First-principles data

A thin (110)-oriented layer of indium arsenide (≈11-Å-thick layer) was studied in LDA, where its VBM depth below vacuum equals 5.1 eV.
Within LDA, a neutral As-on-Sb antisite (site 2 of 3) in In<sub>2</sub>Ga<sub>4</sub>Sb<sub>3</sub>As<sub>3</sub> [P3m1, trigonal] (36-atom host supercell) is found to have a computed electronic gap between occupied and empty levels of 0.000 eV.
Within PBE, ScInCd<sub>2</sub>Al<sub>2</sub>O<sub>8</sub> [Pm, monoclinic] (remark: doubtful) is found to have a harmonic average of the effective mass of holes over crystal directions of 3.393 m₀.
Within PBEsol, the (11-20) surface of KLuS2 [R-3m] (8.0 Å film) (remark: doubtful: it includes the strain energy of another functional's geometry) is found to have a surface formation energy of 0.7 J/m².